compound & symmetry & case & method & result \\
\hline
InSb & - & temperature: 300 & DFT (r2SCAN) & Γ_4ph/Γ_total of heat-carrying phonons at 300 K (r2SCAN, BTE) 20.4 %; Λ_50 at 300 K (phonon BTE, r2SCAN) 324.0 nm; r2SCAN gain in phonon thermal conductivity at 300 K with all elements monoisotopic 0.65 % \\
In8SbAs7 & F-43m & temperature: 300, grain: 2 & DFT (r2SCAN) & Γ_4ph/Γ_total of heat-carrying phonons at 300 K (r2SCAN, BTE) 17.0 %; Λ_50 at 300 K (phonon BTE, r2SCAN) 335.7 nm \\
AuOY₃ & Pnma, #62 & temperature: 300 & r2SCAN+rVV10 & Γ_4ph/Γ_total of heat-carrying phonons at 300 K (r2SCAN, BTE) 5.2 %; Λ_50 at 300 K (phonon BTE, r2SCAN) 39.2 nm \\
MoN₂Ti & P6₃/mmc, #194 & temperature: 300 & DFT (r2SCAN) & Γ_4ph/Γ_total of heat-carrying phonons at 300 K (r2SCAN, BTE) 10.5 %; Λ_50 at 300 K (phonon BTE, r2SCAN) 12.9 nm \\
FeMnO₆Y₂ & P2₁/c, #14 & temperature: 300 & DFT (r2SCAN) & Γ_4ph/Γ_total of heat-carrying phonons at 300 K (r2SCAN, BTE) 5.4 %; Λ_50 at 300 K (phonon BTE, r2SCAN) 34.7 nm \\
MoN₄Sc₃ & P1̄, #2 & temperature: 300 & DFT (r2SCAN) & Γ_4ph/Γ_total of heat-carrying phonons at 300 K (r2SCAN, BTE) 1.8 %; Λ_50 at 300 K (phonon BTE, r2SCAN) 103.3 nm; r2SCAN gain in phonon thermal conductivity at 300 K with all elements monoisotopic 2.2 % \\
GaGdMgO₄ & Pnma, #62 & temperature: 300 & DFT (r2SCAN) & Γ_4ph/Γ_total of heat-carrying phonons at 300 K (r2SCAN, BTE) 7.2 %; Λ_50 at 300 K (phonon BTE, r2SCAN) 15.0 nm \\
ClGd₂Ni₂ & P6₃/mmc, #194 & temperature: 300 & r2SCAN+rVV10 & Γ_4ph/Γ_total of heat-carrying phonons at 300 K (r2SCAN, BTE) 11.6 %; Λ_50 at 300 K (phonon BTE, r2SCAN) 5.4 nm \\
GeH₂La₂ & P3̄m1, #164 & temperature: 300 & DFT (r2SCAN) & Γ_4ph/Γ_total of heat-carrying phonons at 300 K (r2SCAN, BTE) 8.0 %; Λ_50 at 300 K (phonon BTE, r2SCAN) 26.7 nm \\
Al₃C₃Lu & Pbca, #61 & temperature: 300 & DFT (r2SCAN) & Γ_4ph/Γ_total of heat-carrying phonons at 300 K (r2SCAN, BTE) 18.5 %; Λ_50 at 300 K (phonon BTE, r2SCAN) 11.5 nm \\
Sc2InO & P63/mmc & temperature: 300 & DFT (r2SCAN) & Γ_4ph/Γ_total of heat-carrying phonons at 300 K (r2SCAN, BTE) 9.2 %; Λ_50 at 300 K (phonon BTE, r2SCAN) 23.8 nm \\
LuMoO4 & P2/c & temperature: 300 & DFT (r2SCAN) & Γ_4ph/Γ_total of heat-carrying phonons at 300 K (r2SCAN, BTE) 3.6 %; Λ_50 at 300 K (phonon BTE, r2SCAN) 39.9 nm \\
Hg₂O₄Pb & Pbam, #55 & temperature: 300 & DFT (r2SCAN) & Γ_4ph/Γ_total of heat-carrying phonons at 300 K (r2SCAN, BTE) 11.5 %; Λ_50 at 300 K (phonon BTE, r2SCAN) 3.1 nm \\
GdMgO₄Sc & Pnma, #62 & temperature: 300 & DFT (r2SCAN) & Γ_4ph/Γ_total of heat-carrying phonons at 300 K (r2SCAN, BTE) 7.0 %; Λ_50 at 300 K (phonon BTE, r2SCAN) 16.5 nm \\
LiNbO3-type FeInO3 & R3c & temperature: 300 & DFT (r2SCAN) & Γ_4ph/Γ_total of heat-carrying phonons at 300 K (r2SCAN, BTE) 5.2 %; Λ_50 at 300 K (phonon BTE, r2SCAN) 84.2 nm \\
H₇Mn₄ & P2₁/m, #11 & temperature: 300, grain: 20 & r2SCAN+rVV10 & Γ_4ph/Γ_total of heat-carrying phonons at 300 K (r2SCAN, BTE) 11.0 %; Λ_50 at 300 K (phonon BTE, r2SCAN) 33.8 nm \\